## BaGd in Pm-3m, +1% biaxial strain in the (001) plane
DFT (PBE) results
remark: doubtful
density of states within about 0.2 eV of the Fermi energy: 2.382 states/eV per atom
spin polarization near E_F: -32.43 %